Calculated properties

Crystal, System, Method, Remark, Reaction energy without zero-point or thermal corrections [eV], "Reaction free energy ΔG(T = 200 °C, p_i = 1 bar for each gas) [eV]", "Reaction free energy ΔG(T = 300 °C, p_i = 1 bar for each gas) [eV]", "Reaction free energy ΔG(T = 400 °C, p_i = 1 bar for each gas) [eV]"
reaction Ir(CH2CHCH2)3(g) + 21/2 chd(g) → Ir(s) + 21/2 C6H6(g) + 9 CH4(g), "chd: 1,3-cyclohexadiene", r2SCAN+rVV10//rev-vdW-DF2, "this method missed its lab check, putting depositions too far uphill", -13.18, -18.44, -19.42, -20.40
the reaction Sc(N(CH3)2)3(g) + SiH4(g) → ScSi(s) + 3 CH3NCH2(g) + 7/2 H2(g), -, RPBE//rev-vdW-DF2, "this method missed its lab check, putting depositions too far uphill", 2.42, -0.88, -1.46, -2.05
reaction MoCp2Cl2(g) + 5/4 (CH3)2NNH2(g) → Mo(s) + 7/4 CpH(g) + 5/4 CH3NCH2(g) + 5/4 HCN(g) + 2 HCl(g), -, r2SCAN+rVV10//rev-vdW-DF2, "this method missed its lab check, putting depositions too far uphill", 3.83, 0.19, -0.46, -1.10
conversion of Ti(C₆H₆)₂(g) + SiH₄(g) into TiSi(s) + 2 C₆H₆(g) + 2 H₂(g), -, optB88-vdW//rev-vdW-DF2, "this method missed its lab check, putting depositions too far uphill", -1.55, -2.69, -2.91, -3.14
reaction Ru(Me-amd)2(CO)2(g) + Al(CH3)3(g) → RuAl(s) + 7/2 C2H4(g) + 4 HCN(g) + 2 CO(g) + 9/2 H2(g), "Me-amd: N,N'-dimethylacetamidinate", optB88-vdW//rev-vdW-DF2, "this method missed its lab check, putting depositions too far uphill", 9.96, 0.68, -0.94, -2.56
reaction Ru(acac)3(g) + 5 O3(g) → Ru(s) + 6 CO2(g) + 9 CO(g) + 21/2 H2(g), acac: acetylacetonate, rev-vdW-DF2, "this method missed its lab check, putting depositions too far uphill", -23.34, -38.65, -41.33, -44.02
the reaction Ni(iPr-amd)2(g) + 2 SiH3N(CH3)2(g) → NiSi2(s) + 7 C2H4(g) + 6 HCN(g) + 9 H2(g), "iPr-amd: N,N'-diisopropylacetamidinate", r2SCAN+rVV10//rev-vdW-DF2, "this method missed its lab check, putting depositions too far uphill", 17.84, 2.26, -0.47, -3.20
the reaction Pt(acac)2(g) + 19/2 O2(g) → Pt(s) + 6 CO2(g) + 4 CO(g) + 7 H2O(g), acac: acetylacetonate, rev-vdW-DF2, "this method missed its lab check, putting depositions too far uphill", -35.43, -40.14, -41.09, -42.03
the reaction TiF4(g) + 6 SiH3Cl(g) → TiSi2(s) + SiF4(g) + 3 SiCl2(g) + 9 H2(g), -, rev-vdW-DF2, "this method missed its lab check, putting depositions too far uphill", 2.41, -1.09, -1.74, -2.39
reaction CoH(PF3)4(g) + 2 SiH2I2(g) → CoSi2(s) + 4 PF3(g) + 1/2 H2(g) + 4 HI(g), -, optB88-vdW//rev-vdW-DF2, "this method missed its lab check, putting depositions too far uphill", 3.30, -0.83, -1.60, -2.36
the reaction Mo((CH3)3CN)2(N(CH3)2)2(g) + 2/3 Si3H8(g) → MoSi2(s) + 2 (CH3)3CNH2(g) + 2 CH3NCH2(g) + 5/3 H2(g), -, r2SCAN+rVV10//rev-vdW-DF2, "this method missed its lab check, putting depositions too far uphill", -1.12, -3.59, -4.09, -4.58
reaction 1/2 Co2(CO)8(g) + 4 H2O2(g) → Co(s) + 4 CO2(g) + 4 H2O(g), -, optB88-vdW//rev-vdW-DF2, "this method missed its lab check, putting depositions too far uphill", -13.49, -15.54, -15.96, -16.36
reaction 11/8 Mo5Si3(s) + MoO2Br2(g) → 21/8 Mo3Si(s) + SiO2(s) + 1/2 SiBr4(g), -, r2SCAN+rVV10//rev-vdW-DF2, "this method missed its lab check, putting depositions too far uphill", -4.26, -3.50, -3.36, -3.22
reaction 2 Ni(iPr-dad)2(g) + 9/2 [AlH(CH3)2]2(g) → Ni2Al3(s) + 6 AlH2(CH3)(g) + 12 CH3CCH(g) + 8 HCN(g) + 41/2 H2(g), "iPr-dad: 1,4-diisopropyl-1,4-diazabutadiene", RPBE//rev-vdW-DF2, "this method missed its lab check, putting depositions too far uphill", 42.31, 8.05, 2.20, -3.66
reaction Rh(C2H4)2(acac)(g) + 1/2 CH3OH(g) → Rh(s) + Hacac(g) + 2 C2H4(g) + 1/2 HCHO(g), "Hacac: acetylacetone (enol), acac: acetylacetonate", optB88-vdW//rev-vdW-DF2, "this method missed its lab check, putting depositions too far uphill", 0.57, -1.13, -1.44, -1.75
reaction Cu(P(CH3)3)Cp(g) + 1/2 N2H4(g) → Cu(s) + CpH(g) + P(CH3)3(g) + 1/2 NHNH(g), -, r2SCAN+rVV10//rev-vdW-DF2, "this method missed its lab check, putting depositions too far uphill", 0.45, -0.30, -0.43, -0.56